First-principles data

bare Ta(110) slab, surface Ta atom (bonded to H and 10 Ta; level with the adsorbate-free surface's top heavy atom; one of 2 alike) beside the adsorbed product of the step SiH4 → SiH3* + H*, coverage 0.81 per nm²
functional: r2SCAN ΔSCF on r2SCAN+rVV10 geometries
remark: its lab check passed, but had no case like this; the product may have lower forms
core-level Ta 4f7/2 binding energy (from the Fermi level, calibrated to one measured line): 21.89 eV
core-level Ta 4f7/2 binding-energy shift (relative to the substrate's own line): 0.32 eV
initial-state part of the Ta 4f7/2 shift (relative to the substrate's own line): 0.40 eV
final-state (screening) part of the Ta 4f7/2 shift (relative to the substrate's own line): -0.08 eV

hydroxylated monoclinic HfO2 (001) facet with 7.6 μ-OH groups per nm², Ta atom (in C8H24N4Ta; bonded to 4 N, and to 3 O of the surface) of the adsorbed product of the step O-H* + Ta(NMe2)5 → O-Ta(NMe2)4* + HNMe2, coverage 0.95 per nm²
functional: r2SCAN ΔSCF on r2SCAN+rVV10 geometries
remark: its lab check passed, but had no case like this; its calibration, in a metal, may not carry over; the product may have lower forms; less sure for a transition metal in a compound
core-level Ta 4f7/2 binding energy (from the vacuum level of the adsorbate-free surface, calibrated to one measured line): 30.44 eV